Compound & Space group & Case & Theory & Frequency below which heat is carried (50%) [cm-1] & Frequency below which heat is carried (90%) [cm-1] \\
\hline
In2SiTe & I-42d & at 600 K & r2SCAN+rVV10 & 31 & 76 \\